Ga4Al2P3As3 [P-4m2] | SevenNet-0 (machine-learned potential) | formation enthalpy: -0.46 eV per atom
Zr5C2P3 [R-3m] | LDA | formation enthalpy: -1.22 eV per atom
Pb6C5Ge [P3m1] | r²SCAN+rVV10 | formation enthalpy: 1.28 eV per atom
VWC2 [Pmm2] | PBEsol (remark: doubtful: it includes the strain energy of another functional's geometry) | formation enthalpy: -0.16 eV per atom
ZrNbN2 [Imma] | PBE | formation enthalpy: -1.33 eV per atom
ordered Zr0.5Ti0.5Cu [Amm2] | PET-OMAD-S (machine-learned potential) | formation enthalpy: -0.08 eV per atom
PtHg4 [Im-3m] | PET-OMat-S (machine-learned potential) | formation enthalpy: -0.07 eV per atom; vs expt.: formation enthalpy -9.1 kcal/mol
CsNaSe [F-43m] | MACE-MPA-0 (machine-learned potential) | formation enthalpy: -0.93 eV per atom
In5GaPAs5 [P3m1] | PBEsol | formation enthalpy: -0.20 eV per atom
HoCo8NiSi2 [I4_1/amd] | PBE | formation enthalpy: -0.34 eV per atom
Hf3Si4N7 [Immm] | PBE | formation enthalpy: -0.47 eV per atom
Mn3SeTe2 [Imm2] | PBEsol (remark: doubtful) | formation enthalpy: 0.05 eV per atom